Computed values

## ordered Na0.75Li0.25GaC [P-6m2]
SCAN+rVV10 results
E_form: 0.30 eV atom⁻¹

## LaBi2 [Cmce]
PBEsol results
E_form: -0.75 eV atom⁻¹

## BeK2F4 [I-42m]
SCAN results
E_form: -3.21 eV atom⁻¹

## LaAlCl6 [C2]
PBEsol results
remark: doubtful: it includes the strain energy of another functional's geometry
E_form: -2.06 eV atom⁻¹

## Ca2Ag2Ni7Au [Pm]
HSE06 results
E_form: 0.01 eV atom⁻¹

## Rh3Ga [Fm-3m]
WC results
remark: doubtful
E_form: -0.15 eV atom⁻¹

## Zn2Hg2SSe3 [P3m1]
GAM results
E_form: -0.27 eV atom⁻¹

## Rb2AgAsF6 [Fm-3m]
HSE06 results
remark: doubtful: it includes the strain energy of another functional's geometry
E_form: -2.21 eV atom⁻¹